Computed values

compound  system  method  remark  ¹⁷O isotropic hyperfine coupling constant [MHz]  oxygen-17 principal hyperfine parameter A of smallest magnitude [MHz]  intermediate-magnitude ¹⁷O A-tensor principal component [MHz]  largest-magnitude principal value of the ¹⁷O hyperfine tensor [MHz]
amorphous indium-gallium oxide (1:1 In:Ga)  O atom (neighbours Ga at 1.83 Å (which has 4 O), Ga at 1.92 Å (3 O), In at 2.14 Å (4 O); 2.86 Å from the defect) at an O vacancy (charge +1; the missing O was bonded to 3 Ga; nearest metals Ga at 1.9 Å, Ga at 2.2 Å, Ga at 2.2 Å, Ga at 3.3 Å and In at 3.3 Å)  DFT (r2SCAN)  not checked against measurements; a learned potential made the glass; it may ionize in a larger cell; this form is never the stable one in HSE06  -83.0  -76.0  -76.0  -97.0
low-density a-InGaZnO$_4$ (ρ = 5.24 g/cm³)  O atom (neighbours Zn at 1.97 Å (which has 4 O), Zn at 1.98 Å (4 O), In at 2.16 Å (6 O), In at 2.18 Å (5 O); 3.59 Å from the defect) at an O vacancy (charge +1; the missing O was bonded to 2 In and 1 Zn; nearest metals In at 2.0 Å, In at 2.0 Å, Zn at 2.2 Å, Zn at 3.1 Å and Ga at 3.1 Å)  HSE06 on r2SCAN geometries  not checked against measurements; a learned potential made the glass; this form is never the stable one in HSE06  -55.1  -47.1  -47.3  -71.0
amorphous In-Ga-Zn oxide (In:Ga:Zn = 2:1:2)  O atom (neighbours Ga at 1.85 Å (which has 4 O), Zn at 1.94 Å (4 O), In at 2.31 Å (7 O), In at 2.48 Å (6 O); 2.56 Å from the defect) at interstitial H (charge 0; as H on metal; nearest metals Zn at 1.7 Å, Zn at 2.8 Å, Ga at 2.9 Å, In at 3.2 Å and In at 3.3 Å)  DFT (r2SCAN)  a learned potential made the glass; the structure isn't a minimum in HSE06; this form is never the stable one in HSE06  -33.7  -15.8  -16.0  -69.3
amorphous indium gallium zinc oxide with an atomic ratio of In:Ga:Zn = 1:3:2  O atom (neighbours Zn at 1.90 Å (which has 4 O), Ga at 1.91 Å (4 O), Ga at 1.93 Å (4 O); 1.77 Å from the defect) at an O vacancy (charge +1; the missing O was bonded to 2 Ga and 1 Zn; nearest metals Ga at 1.7 Å, Ga at 1.7 Å, Zn at 2.6 Å, Ga at 3.3 Å and Zn at 3.5 Å)  HSE06 on r2SCAN geometries  not checked against measurements; a learned potential made the glass; this form is never the stable one in HSE06  -88.0  -77.0  -78.0  -109
amorphous indium gallium zinc oxide with an atomic ratio of In:Ga:Zn = 1:1:2  O atom (neighbours Ga at 1.87 Å (which has 4 O), Zn at 1.92 Å (3 O), Zn at 2.03 Å (4 O), In at 2.52 Å (6 O); 3.32 Å from the defect) at an O vacancy (charge +1; the missing O was bonded to 2 In and 2 Zn; nearest metals Zn at 1.7 Å, In at 2.3 Å, In at 2.8 Å, Zn at 3.1 Å and Ga at 3.1 Å)  HSE06 on r2SCAN geometries  not checked against measurements; a learned potential made the glass; it may ionize in a larger cell; this form is never the stable one in HSE06  -107  -92.0  -92.0  -138
amorphous gallium-zinc oxide (1:1 Ga:Zn)  O atom (neighbours Ga at 1.86 Å (which has 4 O), Ga at 1.91 Å (4 O), Zn at 1.97 Å (3 O); 2.43 Å from the defect) at an O vacancy (charge +1; the missing O was bonded to 1 Ga and 3 Zn; nearest metals Zn at 1.9 Å, Zn at 1.9 Å, Ga at 2.0 Å, Zn at 2.1 Å and Zn at 3.7 Å)  HSE06 on r2SCAN geometries  not checked against measurements; a learned potential made the glass; this form is never the stable one in HSE06  -86.0  -76.0  -76.0  -104
non-crystalline Ga$_2$O$_3$  O atom (neighbours Ga at 1.83 Å (which has 4 O), Ga at 1.84 Å (4 O), Ga at 1.90 Å (3 O); 2.99 Å from the defect) at an O vacancy holding one H (charge 0; as H on metal; the missing O was bonded to 4 Ga; nearest metals Ga at 1.6 Å, Ga at 2.0 Å, Ga at 2.2 Å, Ga at 2.2 Å and Ga at 3.3 Å)  DFT (r2SCAN)  not checked against measurements; a learned potential made the glass; it may ionize in a larger cell; this form is never the stable one in HSE06  -105  -97.0  -97.0  -123
amorphous In-Ga oxide (In:Ga = 1:5)  O atom (neighbours Ga at 1.88 Å (which has 4 O), Ga at 1.88 Å (3 O), Ga at 1.97 Å (5 O); 2.94 Å from the defect) at an O vacancy (charge +1; the missing O was bonded to 1 In and 2 Ga; nearest metals Ga at 1.8 Å, Ga at 2.0 Å, In at 2.1 Å, Ga at 3.6 Å and Ga at 3.6 Å)  LAK on r2SCAN geometries  not checked against measurements; a learned potential made the glass; this form is never the stable one in HSE06  -42.1  -32.2  -32.6  -61.5
amorphous indium gallium zinc oxide with an atomic ratio of In:Ga:Zn = 1:2:1  O atom (neighbours Ga at 1.81 Å (which has 3 O), Ga at 1.84 Å (4 O); 2.44 Å from the defect) at interstitial H (charge 0; as H on metal; nearest metals Ga at 1.7 Å, Ga at 2.7 Å, In at 2.9 Å, Ga at 3.0 Å and Ga at 3.1 Å)  DFT (r2SCAN)  a learned potential made the glass; this form is never the stable one in HSE06  -16.0  25.0  26.0  -99.0
amorphous indium gallium zinc oxide with an atomic ratio of In:Ga:Zn = 1:1:4  O atom (neighbours Zn at 1.90 Å (which has 3 O), Zn at 2.00 Å (4 O), Zn at 2.03 Å (5 O), Zn at 2.06 Å (4 O); 2.94 Å from the defect) at an O vacancy (charge +1; the missing O was bonded to 4 Zn; nearest metals Zn at 1.8 Å, Zn at 1.9 Å, Zn at 2.0 Å, Zn at 2.3 Å and Ga at 3.5 Å)  DFT (r2SCAN)  not checked against measurements; a learned potential made the glass; this form is never the stable one in HSE06  -12.5  -1.6  -1.8  -34.2
amorphous In-Ga-Zn oxide (In:Ga:Zn = 5:1:6)  O atom (neighbours Zn at 1.95 Å (which has 4 O), In at 2.14 Å (5 O), In at 2.14 Å (4 O); 2.79 Å from the defect) at an O vacancy holding one H (charge 0; as H on metal; the missing O was bonded to 3 In and 1 Zn; nearest metals Zn at 1.9 Å, In at 2.5 Å, Zn at 2.6 Å, In at 2.6 Å and In at 2.8 Å)  HSE06 on r2SCAN geometries  not checked against measurements; a learned potential made the glass; the structure isn't a minimum in HSE06; it may ionize in a larger cell; this form is never the stable one in HSE06  -57.1  -42.4  -42.7  -86.4
amorphous indium gallium zinc oxide with an atomic ratio of In:Ga:Zn = 1:3:6  O atom (neighbours Ga at 1.79 Å (which has 4 O), Zn at 1.97 Å (4 O), Zn at 1.97 Å (5 O); 2.46 Å from the defect) at interstitial H (charge 0; as H on metal; nearest metals Ga at 1.8 Å, Ga at 2.5 Å, Zn at 2.7 Å, Zn at 3.1 Å and Zn at 3.3 Å)  DFT (r2SCAN)  a learned potential made the glass; this form is never the stable one in HSE06  -9.0  2.6  2.9  -32.3
amorphous indium gallium zinc oxide with an atomic ratio of In:Ga:Zn = 1:4:1  O atom (neighbours Ga at 1.86 Å (which has 3 O), Ga at 1.90 Å (5 O), Ga at 1.90 Å (4 O); 2.12 Å from the defect) at an O vacancy (charge +1; the missing O was bonded to 3 Ga; nearest metals Ga at 1.6 Å, Ga at 1.8 Å, Ga at 2.4 Å, Ga at 3.6 Å and Ga at 3.7 Å)  DFT (r2SCAN)  not checked against measurements; a learned potential made the glass; this form is never the stable one in HSE06  -70.2  -58.7  -59.3  -92.4
amorphous indium gallium zinc oxide with an atomic ratio of In:Ga:Zn = 3:1:2  O atom (neighbours Zn at 1.95 Å (which has 4 O), Ga at 2.14 Å (5 O), In at 2.19 Å (6 O), In at 2.24 Å (6 O); H at 2.24 Å; 2.24 Å from the defect) at interstitial H (charge 0; as H on metal; nearest metals Zn at 1.7 Å, In at 2.6 Å, In at 2.7 Å, Zn at 3.0 Å and Ga at 3.0 Å)  DFT (r2SCAN)  a learned potential made the glass; the structure isn't a minimum in HSE06; this form is never the stable one in HSE06  -35.6  -19.0  -19.4  -68.3